Simulation summary

Zn2STe (R3m), (11-20) surface plane, 4.1 Å thick film by HSE06@PBE -> theoretical E_gap 3.52 eV [experimental value: bulk ZnS0.5Te0.5 (alloy): band gap = 2.36 eV]
calcium fluoride, slab model of the (111) surface, roughly 13 Å in thickness, outermost F sites occupied by H by HSE06@PBE -> theoretical E_gap 5.67 eV